Simulation summary

crystal; space group; case; functional; closest carbon–arsenic distance, charge state +1 [angstrom]; displacement of C from the lattice site in charge state +1 [angstrom]; closest carbon–arsenic distance, charge state 0 [angstrom]; displacement of C from the lattice site in charge state 0 [angstrom]; closest carbon–arsenic distance, charge state -1 [angstrom]; displacement of C from the lattice site in charge state -1 [angstrom]
ordered Ga0.875Al0.125As; F-43m; C_Al defect, alloy with an ordered atomic arrangement; r²SCAN; 2.11; 0.01; 2.13; 0.01; 1.99; 1.08